r²SCAN run on tetragonal Sc₃MgIn₄ (space group I4/mmm, No. 139) finished: resistivity times mean free path along worst axis = 22.8 ×10⁻¹⁶ Ω m², spin polarisation of current = -17 %
r²SCAN run on Ca3ScAg4 (space group P4/mmm) finished: resistivity times mean free path along worst axis = 11.7 ×10⁻¹⁶ Ω m²
r²SCAN run on ZnMnN (space group R3m) finished: resistivity times mean free path along worst axis = 39.3 ×10⁻¹⁶ Ω m²
r²SCAN run on tetragonal BaLaIn₂ (space group P4/mmm, No. 123) finished: resistivity times mean free path along worst axis = 38.0 ×10⁻¹⁶ Ω m²